DFT results

At the r²SCAN level, LiCoMo2O8 (C2/c) shows a maximum local spin moment of 3.010 Bohr magnetons.
At the revTPSS level, CrVO3 (R32, rhombohedral) shows a maximum local spin moment of 2.653 Bohr magnetons.